Computed values

## Tl₄HfSnF₁₂ (space group P-3m1, trigonal)
MACE-MPA-0 (machine-learned potential) results
elastic constant C44: 9.78 GPa
Poisson's ratio (Hill average): 0.326
longitudinal speed of sound in a polycrystal: 2.351 km/s
transverse speed of sound in a polycrystal: 1.194 km/s
elastic Debye temperature: 150.6 K

## Ni₃Cu₃Sn₂ (space group Pmm2, orthorhombic), +1% axial strain along [001] at fixed cross-section
MACE-MPA-0 (machine-learned potential) results
energy relative to the unstrained cell: 0.797 meV/atom
uniaxial stress, positive in tension: 1.862 GPa

## In3GaP4 (space group Cm), on the lattice of In3GaAs4
MACE-MPA-0 (machine-learned potential) results
lowest optical phonon at the zone centre (negative if imaginary): 65.32 cm⁻¹

## CSi9 (space group R3m)
MACE-MPA-0 (machine-learned potential) results
lowest optical phonon at the zone centre (negative if imaginary): 78.25 cm⁻¹

## NbMoS₃Se, 2D sheet, +0.5% equibiaxial in-plane strain
LDA results
remark: doubtful
work function: 6.22 eV

## SnMoSe₄ (space group P-3m1, trigonal)
rev-vdW-DF2 results
density of states within about 0.4 eV of the Fermi level: 0.277 states/eV per atom

## ordered NbW₀.₅Mo₀.₅S₄ (space group Pmm2, orthorhombic)
r2SCAN+D3(BJ) results
computed band gap: 0.00 eV

## Pb2Si3C2Ge3 (space group Imm2), on the lattice of Sn2Si3C2Ge3
PBE results
density of states within about 0.2 eV of the Fermi level: 0.328 states/eV per atom